Computed values

We ran PBEsol on the band of the symmetric Ga-C stretch of CH3 bonded to Ga (one mode per cell) at the reacting site after the step Hf-O-H* + GaMe3 → Hf-O-GaMe2* + CH4 (earlier: HfCl4 binds at O-H and loses Cl as HCl, then H2O replaces the grafted group's Cl with OH, releasing HCl (three times)) on α-cristobalite SiO2(101) with 4.9 single silanols per nm² (1.6 nm² cell) (remark: such values missed their lab check in r2SCAN+rVV10; the product may have lower forms) and found that its vibrational frequency in the harmonic approximation is 535 cm⁻¹.
When the band of the W-Cl stretch of Cl bonded to W (one mode per cell) at the reacting site after the step WCl5 → WCl4* + Cl* on bare Rh(111) surface (1.0 nm² cell) is calculated with rev-vdW-DF2 (remark: such values missed their lab check in r2SCAN+rVV10; the product may have lower forms), the vibrational frequency in the harmonic approximation is 359 cm⁻¹.
When a gain peak (mostly the N-H stretch of hydrogen-bonded NH bonded to two Si) in the infrared difference spectrum (after less before, reacting groups only, field normal to the surface, 20 cm-1 line width) of the step N-HfCl(NH2)2* + NH3 → N-Hf(NH2)3* + HCl (earlier: HfCl4 binds at N-H and loses Cl as HCl, then NH3 replaces the grafted group's Cl with NH2, releasing HCl (twice)) on β-Si3N4(0001) surface terminated with 6.0 NH2 and 6.0 NH per nm² (1.5 nm² cell) is calculated with r2SCAN+rVV10 (remark: such values missed their lab check in r2SCAN+rVV10; the product may have lower forms), the vibrational frequency in the harmonic approximation is 3408 cm⁻¹.
When the F–B complex (F_i–B_Ga) in Ga1 N1 (charge 0, C1 but nearly Cs symmetry, local vibrational mode: the 4th highest of 7) is calculated with r²SCAN (remark: may lie within the host's longitudinal optical band), the vibrational frequency in the harmonic approximation is 760 cm⁻¹ and the harmonic wavenumber ν̃ after ¹¹B → ¹⁰B isotope substitution of the defect boron atom is 776 cm⁻¹.
We ran rev-vdW-DF2 on the band of the symmetric Si-H stretch of SiH3 bonded to Si (2 modes per cell) at the reacting site after the step Si2H6(g) → SiH3* + SiH3* (at two neighbouring top atoms (bare Si and bare Si)) on otherwise hydrogen-terminated Si(111) surface (1.2 nm² cell) (remark: the product may have lower forms) and found that its harmonic vibrational frequency (intensity-weighted average) is 2127 cm⁻¹.
When the band of the torsion of OH bonded to Sn (one mode per cell) at the reacting site after the step O-SnMe3* + H2O → O-SnMe2(OH)* + CH4 (earlier: SnMe4 binds at O-H and loses Me as CH4) on amorphous InGaZnO4 with 6.9 OH per nm² (1.2 nm² cell) is calculated with r2SCAN+rVV10 (remark: such values missed their lab check in r2SCAN+rVV10; one small patch, and a learned potential made the glass; the product may have lower forms; less sure, as it couples to atoms that were held), the vibrational frequency in the harmonic approximation is 716 cm⁻¹ and the harmonic frequency of the deuterated isotopologue (D replacing H) is 517 cm⁻¹.
When Si on Zr's site next to interstitial F in monoclinic ZrO2 in P21/c (charge -1, C1 symmetry, local vibrational mode: the 3rd highest of 4) is calculated with r²SCAN (remark: its lab check passed, but had no case like this), the vibrational frequency in the harmonic approximation is 962 cm⁻¹, the harmonic frequency with the defect's ²⁸Si replaced by ³⁰Si is 954 cm⁻¹ and the harmonic LVM frequency with one ¹⁶O located 1.60 Å from the defect Si replaced by ¹⁸O is 938 cm⁻¹.
When the band of the O-H stretch of OH bonded to Ga (the higher in wavenumber of 2 such; one mode per cell) at the reacting site after the step O-H* + SiMe3(NMe2) → O-SiMe3* + HNMe2 on GaAs(110) with all Ga on-top sites singly occupied by OH and all As on-top sites by H (1.4 nm² cell) is calculated with r2SCAN+rVV10 (remark: the product may have lower forms), the vibrational frequency in the harmonic approximation is 3783 cm⁻¹, the anharmonic frequency (Morse estimate) is 3595 cm⁻¹ and the harmonic frequency of the deuterated isotopologue (D replacing H) is 2754 cm⁻¹.
When the N–F complex (N_S–F_S) in molybdenite (MoS2) in P6_3/mmc (2H polytype, at the measured lattice, charge -1, Cs symmetry, local vibrational mode: the 2nd highest of 5) is calculated with r²SCAN, the vibrational frequency in the harmonic approximation is 592 cm⁻¹ and the harmonic LVM frequency (defect nitrogen as ¹⁵N instead of ¹⁴N) is 573 cm⁻¹.
When the band of the rock of CH2 bonded to C and Si (mixed with the rock of CH3 bonded to C; rock of CH2 bonded to two C; the higher in wavenumber of 2 such; one mode per cell) at the reacting site after the step O-H* + Si(nPr)Cl3 → O-Si(nPr)Cl2* + HCl on surface-hydroxylated α-Al2O3(0001) with bridge-bonded OH at an areal density of 15.3 nm⁻² (1.4 nm² cell) is calculated with r2SCAN+rVV10 (remark: such values missed their lab check in r2SCAN+rVV10; the product may have lower forms), the vibrational frequency in the harmonic approximation is 813 cm⁻¹.
We ran rev-vdW-DF2 on the band of the rock of CH3 bonded to Ga (the higher in wavenumber of 2 such; one mode per cell) at the reacting site after the step GaMe3 → GaMe2* + Me* on bare Mo(110) surface (1.1 nm² cell) (remark: such values missed their lab check in r2SCAN+rVV10; the product may have lower forms) and found that its vibrational frequency in the harmonic approximation is 740 cm⁻¹.
When the H–vacancy complex (H_i–V_S) in zincblende ZnS (charge +1, C2v symmetry, local vibrational mode: the highest of 3, an asymmetric Zn-H-Zn stretch) is calculated with PBEsol at r2SCAN's lattice (remark: rough, as the stretch pulls hard on its neighbours), the vibrational wavenumber in the harmonic approximation using a cell with 64 sites and a single k point is 1139 cm⁻¹.
We ran HSE06 at r2SCAN's lattice on the Y–C complex (Y_Al–C_N) in Al1 N1 (charge +3, C1 symmetry, local vibrational mode: the only one, mainly a stretch of N-C) (remark: the structure may be metastable in r2SCAN) and found that its vibrational frequency in the harmonic approximation is 1225 cm⁻¹.
When the band of the S-H stretch of SH bonded to Ge (one mode per cell) on SH/H-terminated Ge(100)-(2×1) (one of each per dimer, all SH on the same side of the dimer row) (1.3 nm² cell) is calculated with rev-vdW-DF2, the vibrational frequency in the harmonic approximation is 2541 cm⁻¹.
We ran rev-vdW-DF2 on the band of the rock of CH3 bonded to Si (the higher in wavenumber of 2 such; one mode per cell) at the reacting site after the step SiMe3* → SiMe2* + Me* (earlier: SiMe3(NMe2) dissociates at its bond to NMe2) on bare Al(111) surface (1.1 nm² cell) (remark: such values missed their lab check in r2SCAN+rVV10; the product may have lower forms) and found that its vibrational frequency in the harmonic approximation is 826 cm⁻¹.
When the H–F complex (H_i–F_O) in rhombohedral LaAlO3 (charge 0, C1 symmetry, local vibrational mode: the 3rd highest of 3) is calculated with r²SCAN (remark: less sure, as it changed much in a smaller cell), the vibrational frequency in the harmonic approximation is 1284 cm⁻¹ and the harmonic vibrational frequency of the deuterated defect (H → D) is 937 cm⁻¹.
We ran PBEsol on the band of the bend of CH bonded to two C and Pt (the 4th highest in wavenumber of 5 such; 3 modes per cell) at the reacting site after the step Pt(MeCp)Me3 → C9H15Pt* + H* (Pt(MeCp)Me3 dissociates at a C-H bond of the ring's methyl) on O/Ru(0001) at θ = 1/4 ML, hcp hollow sites, (2×2) (1.0 nm² cell) (remark: such values missed their lab check in r2SCAN+rVV10; the product may have lower forms) and found that its harmonic vibrational frequency (intensity-weighted average) is 876 cm⁻¹.
When the band of the O-H stretch of hydrogen-bonded OH bonded to two Hf (the lower in wavenumber of 2 such; one mode per cell) at the reacting site after the step O-H* + (O)2HfCl2* → (O)3HfCl* + HCl (earlier: HfCl4 binds at O-H and loses Cl as HCl, then the grafted group loses Cl as HCl to another O-H; one surface proton had also moved) on hydroxylated m-HfO2(001) with 7.6 bridging OH/nm² (1.1 nm² cell) is calculated with PBEsol (remark: such values missed their lab check in r2SCAN+rVV10; the product may have lower forms), the vibrational frequency in the harmonic approximation is 2546 cm⁻¹.
We ran rev-vdW-DF2 on the band of the symmetric Hf-Cl stretch of Cl bonded to Hf and In (mixed with the Hf-P stretch of P bonded to Hf and three In; one mode per cell) at the reacting site after the step HfCl4 → HfCl3* + Cl* on bare InP(110) (1.5 nm² cell) (remark: the product may have lower forms) and found that its vibrational frequency in the harmonic approximation is 339 cm⁻¹.
When the O–C complex (O_As–C_As) in Al1 As1 (charge 0, Cs symmetry, local vibrational mode: the 10th highest of 12 found about its light atoms, mostly of atoms other than the defect's C and O, in a phonon gap) is calculated with r²SCAN (remark: its lab check passed, but had no case like this; further local modes may be missing), the vibrational frequency in the harmonic approximation is 256 cm⁻¹ and the harmonic frequency with ¹³C substituted for ¹²C at the defect C atom is 255 cm⁻¹.
When the N–Ga complex (N_O–Ga_Zn) in O1 Zn1 (charge 0, Cs symmetry, local vibrational mode: the 2nd highest of 4) is calculated with HSE06 at r2SCAN's lattice (remark: its lab check passed, but had no case like this; may lie within the host's longitudinal optical band), the vibrational frequency in the harmonic approximation is 622 cm⁻¹.
We ran PBEsol at r2SCAN's lattice on a native C interstitial neighboring a vanadium atom occupying a Si lattice site in 4H-SiC in P6_3mc (4H polytype, charge +3, Cs symmetry, local vibrational mode: the highest of 4, an asymmetric C-C-C stretch) and found that its vibrational frequency in the harmonic approximation is 1394 cm⁻¹.